Simulation summary

In the lab, Ge0.5Na0.5Sb0.5Te1.5 (alloy, cubic, Fm-3m) shows a density of 5.64 g/cm³ (calculated from lattice parameters; quenched, metastable). When NaGeSbTe3 (P3m1) is calculated with r²SCAN+rVV10, the ρ_calc is 5.61 g/cm³, the decomposition energy ΔEd (compound minus competing phases) is 24 meV atom⁻¹ and the cohesive energy (E_coh) is 2.94 eV/atom.
When Rb2MgSnTe4 (I-42m) is calculated with DFT (r2SCAN), the ρ_calc is 4.61 g/cm³, the decomposition energy ΔEd (compound minus competing phases) is -25 meV atom⁻¹ and the cohesive energy (E_coh) is 2.86 eV/atom.
We ran DFT (r2SCAN) on BaZnP2O7 (P-1) and found that its ρ_calc is 4.34 g/cm³, its decomposition energy ΔEd (compound minus competing phases) is -24 meV atom⁻¹ and its cohesive energy (E_coh) is 5.35 eV/atom.
When Ag2HgGeS4 (orthorhombic) is measured, the density is 5.629 g/cm³ (X-ray density). We ran DFT (r2SCAN) on wurtz-stannite Ag2HgGeS4 (Pmn21) and found that its ρ_calc is 5.53 g/cm³, its decomposition energy ΔEd (compound minus competing phases) is -6 meV atom⁻¹ and its cohesive energy (E_coh) is 3.02 eV/atom.
We ran r²SCAN+U on Sr15BeCo8Nb8O48 (P1) and found that its ρ_calc is 5.86 g/cm³ and its decomposition energy ΔEd (compound minus competing phases) is 38 meV atom⁻¹.
We ran r²SCAN+rVV10 on Cs4TlBi3 (P21/c) and found that its ρ_calc is 6.35 g/cm³, its decomposition energy ΔEd (compound minus competing phases) is 16 meV atom⁻¹, its cohesive energy (E_coh) is 2.12 eV/atom and its DOS at EF is 0.15 per eV per atom.
Experimentally, AlAsO4 (trigonal, P3121) has a density of 3.25 g/cm³ (298 K). We ran DFT (r2SCAN) on AlAsO4 (Cmmm) and found that its ρ_calc is 5.13 g/cm³ and its cohesive energy (E_coh) is 5.14 eV/atom.
We ran DFT (r2SCAN) on Y3MnCo8 (R3m) and found that its ρ_calc is 7.44 g/cm³, its decomposition energy ΔEd (compound minus competing phases) is 52 meV atom⁻¹, its cohesive energy (E_coh) is 4.55 eV/atom and its DOS at EF is 0.82 per eV per atom.
We ran DFT (r2SCAN) on Zr6Co7Al16 (Fm-3m) and found that its ρ_calc is 5.34 g/cm³, its decomposition energy ΔEd (compound minus competing phases) is 4 meV atom⁻¹, its cohesive energy (E_coh) is 4.87 eV/atom and its DOS at EF is 0.46 per eV per atom.
We ran r²SCAN+rVV10 on Ba2As2S5 (Pca21) and found that its ρ_calc is 4.08 g/cm³, its decomposition energy ΔEd (compound minus competing phases) is -39 meV atom⁻¹ and its cohesive energy (E_coh) is 4.19 eV/atom.
When CaCd3S4 (P-43m) is calculated with r²SCAN+rVV10, the ρ_calc is 3.98 g/cm³, the decomposition energy ΔEd (compound minus competing phases) is 110 meV atom⁻¹ and the cohesive energy (E_coh) is 3.41 eV/atom.
When CaPdIn2 (Cmcm) is calculated with DFT (r2SCAN), the ρ_calc is 6.87 g/cm³, the decomposition energy ΔEd (compound minus competing phases) is -42 meV atom⁻¹, the cohesive energy (E_coh) is 3.46 eV/atom and the DOS at EF is 0.39 per eV per atom.